Q: What does r2SCAN molecular dynamics give for a primary knock-on boron atom in boron nitride (BN) (h-BN structure, bonded to 3 N, 192-atom cell, 0 K, r2SCAN+rVV10 lattice parameters, PKA direction [1 -0.49 -0.51 -0.02] in four-index notation, 31° off-bond, 0.1 Å impact parameter on the B atom 2.5 Å ahead)?
A: The greatest kinetic energy of any other atom (after a recoil of 11.9 eV) is 2.9 eV, the greatest kinetic energy of any other atom (after a recoil of 17.2 eV) is 4.0 eV, the greatest kinetic energy of any other atom (after a recoil of 20.6 eV) is 4.7 eV, the greatest kinetic energy of any other atom (after a recoil of 24.8 eV) is 5.4 eV, the greatest kinetic energy of any other atom (after a recoil of 29.7 eV) is 6.2 eV and the greatest kinetic energy of any other atom (after a recoil of 35.7 eV) is 7.0 eV.